First-principles data

r2SCAN meta-GGA gives an O atom (bonded to 1 In, 1 Ga and 2 Zn at 1.90 to 2.17 Å) in amorphous InGaZnO4 of low density (4.75 g/cm³) (defect-free, quenched sample 8) (remark: such values missed their lab check; a learned potential made the glass; the sign means little, as η is near 1) an electric quadrupole coupling constant C_Q of the O-17 nucleus of -2.24 MHz and an EFG tensor asymmetry of 0.90.